Calculated properties

## Zn2GeSi2O8 (space group C2/m)
rigid-ion Morse (force field) results
remark: doubtful: it relaxed to a cell whose proportions differ from the given one's by over 8%
arithmetic mean of the Voigt and Reuss shear moduli: 86.21 GPa
Young's modulus E in the Hill approximation: 215.5 GPa
Poisson's ratio from the Hill-averaged bulk and shear moduli: 0.250
longitudinal acoustic velocity (polycrystalline average): 7.314 km/s
transverse acoustic velocity v_T in polycrystalline form: 4.225 km/s
elastic-constant Debye temperature T_D: 642.8 K

## Sr2GdNbO6 (space group P21/c)
MACE-MPA-0 (machine-learned potential) results
arithmetic mean of the Voigt and Reuss shear moduli: 62.90 GPa
Young's modulus E in the Hill approximation: 162.0 GPa
Poisson's ratio from the Hill-averaged bulk and shear moduli: 0.288

## orthorhombic SrScAgSe3 (space group Cmcm)
PET-OMat-S+D3(BJ) (machine-learned potential) results
arithmetic mean of the Voigt and Reuss shear moduli: 26.03 GPa
Young's modulus E in the Hill approximation: 67.20 GPa
highest zone-center phonon frequency of the computed cell: 231.5 cm-1
Poisson's ratio from the Hill-averaged bulk and shear moduli: 0.291
longitudinal acoustic velocity (polycrystalline average): 3.938 km/s
transverse acoustic velocity v_T in polycrystalline form: 2.138 km/s

## cubic RbKCu2H4 (space group F-43m)
hybrid DFT (HSE06) results
remark: doubtful: the cell's symmetry or starting geometry may have kept it from a lower structure
arithmetic mean of the Voigt and Reuss shear moduli: 21.34 GPa
Young's modulus E in the Hill approximation: 53.69 GPa

## Li9Si2Ge (space group Immm)
MACE-MPA-0 (machine-learned potential) results
arithmetic mean of the Voigt and Reuss shear moduli: 18.95 GPa
Young's modulus E in the Hill approximation: 47.13 GPa
highest zone-center phonon frequency of the computed cell: 398.9 cm-1
enthalpy of mixing ΔH_mix from the Fm-3m end members Li3Ge and Li3Si: 2.174 meV/atom
Poisson's ratio from the Hill-averaged bulk and shear moduli: 0.244
longitudinal acoustic velocity (polycrystalline average): 5.629 km/s

## orthorhombic Cu2InSb (space group Pmc21)
MACE-MPA-0 (machine-learned potential) results
arithmetic mean of the Voigt and Reuss shear moduli: 15.34 GPa
Young's modulus E in the Hill approximation: 42.86 GPa
highest zone-center phonon frequency of the computed cell: 164.8 cm-1
Poisson's ratio from the Hill-averaged bulk and shear moduli: 0.397
longitudinal acoustic velocity (polycrystalline average): 3.348 km/s
transverse acoustic velocity v_T in polycrystalline form: 1.384 km/s

## monoclinic Pt7Cu5 (space group C2/m)
MEAM (force field) results
arithmetic mean of the Voigt and Reuss shear moduli: 47.33 GPa
Young's modulus E in the Hill approximation: 131.9 GPa
Poisson's ratio from the Hill-averaged bulk and shear moduli: 0.394
longitudinal acoustic velocity (polycrystalline average): 4.021 km/s
transverse acoustic velocity v_T in polycrystalline form: 1.681 km/s
elastic-constant Debye temperature T_D: 235.4 K

## rhombohedral Rb3K2CuAs2 (space group R-3m)
GAM results
arithmetic mean of the Voigt and Reuss shear moduli: 6.34 GPa
Young's modulus E in the Hill approximation: 16.47 GPa
elastic stiffness coefficient c11: 25.38 GPa
elastic stiffness coefficient c12: 10.12 GPa
elastic stiffness coefficient c13: 5.41 GPa
elastic stiffness coefficient c33: 30.43 GPa